Computed values

Compound	Case	Method	Remark	Binding energy of occupied level 2 counted down from the HOMO, degenerate levels counted once [eV]	Binding energy of occupied level 3 counted down from the HOMO, degenerate levels counted once [eV]	Binding energy of occupied level 4 counted down from the HOMO, degenerate levels counted once [eV]	Binding energy of occupied level 5 counted down from the HOMO, degenerate levels counted once [eV]	Binding energy of occupied level 6 counted down from the HOMO, degenerate levels counted once [eV]	Binding energy of occupied level 7 counted down from the HOMO, degenerate levels counted once [eV]
gaseous In(OEt)	name: ethoxoindium	G0W0@ωB97X-D3(BJ)//ωB97X-D3(BJ)	not checked against measurements	9.3	10.5	13.1	14.2	15.0	15.7
gaseous ZnCl2(OMe2)	name: dichloro(dimethyl ether)zinc	G0W0@ωB97X-D3(BJ)//ωB97X-D3(BJ)	not checked against measurements	11.2	11.4	12.0	12.1	12.5	14.3
gaseous SbCl2(NHMe)	name: dichloro(methylamido)antimony	G0W0@ωB97X-D3(BJ)//ωB97X-D3(BJ)	not checked against measurements	10.3	11.3	11.7	12.4	13.2	13.4
gaseous Sn(OH)(dmap)	name: (1-dimethylamino-2-propoxo)(hydroxo)tin	G0W0@ωB97X-D3(BJ)//ωB97X-D3(BJ)	not checked against measurements	9.3	9.8	10.4	10.9	12.2	12.6